Computed values

r2SCAN+rVV10 run on IrGaO4 in Cmmm finished: near-Fermi-level density of states (DOS, window half-width ≈ 0.4 eV) = 0.512 states/eV per atom